1. tetragonal Ir1 Pt2 Zr1 (space group P4/mmm, #123), hafnium-on-zirconium substitution, substitution level 1/8: SG4 DOS near E_F (about ±0.4 eV) 0.533 states/eV per atom